Computed values

We ran r2SCAN meta-GGA on PdBa$_{3}$NaO$_{6}$ (#167) (remark: may be too low, without LO-TO splitting) and found that its phonon cutoff frequency is 549 cm-1.